Computed values

When ordered Ge₀.₅Si₂Sn₀.₅C₂ (#156) (biaxially strained by -1% in the (101̄0) plane) is calculated with r2SCAN, the c is 13.73 Å, the mass per unit volume is 4.491 g cm⁻³, the nearest-neighbor distance averaged over all atoms is 1.923 Å, the shortest C–X distance (X in the first shell) is 1.847 Å, the distance from C to its farthest first-shell neighbor is 2.086 Å and the out-of-plane strain normal to (101̄0) is 0.504 %. When ordered Sn₀.₄₃₇₅Ge₀.₁₈₇₅Si₀.₃₇₅ (#6) (biaxially strained by +3% in the (010) plane) is calculated with r2SCAN, the a-axis lattice constant is 7.555 Å, the unit-cell parameter b is 4.105 Å, the c is 14.36 Å, the mass per unit volume is 4.538 g cm⁻³, the nearest-neighbor distance averaged over all atoms is 2.562 Å and the shortest Ge–X distance (X in the first shell) is 2.515 Å.